## KFeHfTe₄ (Cm)
r²SCAN results
average volume per atom: 34.0 Å^3/atom

## Lu₄Bi₃ (I4̄3d)
GGA-PBEsol results
mass density: 11.79 g/cc
Fermi-level density of states: 1.03 per eV per atom

## Ti₂CrH₆ (I4/mmm)
GGA-PBE results
heat of formation: -0.32 eV per atom

## Ra₃Sm₄O₉ (R32)
HSE results
remark: 4f levels left out
theoretical electronic band gap: 4.19 eV

## PtSnBr₈ (P2)
vdW-DF-cx results
average volume per atom: 29.5 Å^3/atom

## NaIrPtP₂ (P3₁21)
GGA-PBE results
heat of formation: -0.56 eV per atom

## Cs₃CoI₅ (P6₃)
GGA-PBE results
magnetization M: 0.00 μB per atom

## NaV₃Se₄ (C2/m)
r2SCAN+rVV10 results
average volume per atom: 19.0 Å^3/atom

## Li₅Ni₃O₈ (Cm)
r²SCAN results
maximum atomic magnetic moment μ_max: 1.35 μ_B
spontaneous magnetization: 0.00 T
magnetic energy difference ΔE = E_other − EFM (lowest-energy other order): -77 meV per magnetic atom

## Li2CdAl2Te5 (C2)
a learned potential, harmonic, on a structure that the potential relaxed and DFT didn't results
lowest zone-center optical phonon frequency (MLIP, imaginary shown as negative): 48 cm⁻¹
highest Γ-point phonon frequency without LO-TO splitting (machine-learning potential): 357 cm⁻¹
MLIP-predicted frequency of the softest cell-doubling mode (negative for an unstable mode): 31 cm⁻¹
most negative phonon frequency (MLIP, 0 if no imaginary modes): 0 cm⁻¹
highest phonon frequency from a machine-learned interatomic potential: 374 cm⁻¹
MLIP-predicted mean phonon wavenumber: 182 cm⁻¹

## ReOsB₄ (Pmma)
GGA-PBE results
heat of formation: -0.35 eV per atom

## TlY₂F₇ (C2/m)
GGA-PBE results
average volume per atom: 14.9 Å^3/atom

## InCr₅S₈ (C2/m)
r²SCAN results
mass density: 4.06 g/cc
decomposition energy ΔEd (compound minus competing phases): -1 meV atom⁻¹
energy of cohesion: 4.09 eV per atom

## RbAu₂Se₂ (C2/m)
r2SCAN+rVV10 results
average volume per atom: 27.6 Å^3/atom

## CuScW₂O₈ (P1̄)
HSE results
theoretical electronic band gap: 2.08 eV

## Mn₇O₄F₆ (I4̄m2)
r2SCAN+U results
remark: the magnetic order is undecided
maximum atomic magnetic moment μ_max: 4.29 μ_B
spontaneous magnetization: 0.00 T
magnetic energy difference ΔE = E_other − EFM (lowest-energy other order): -95 meV per magnetic atom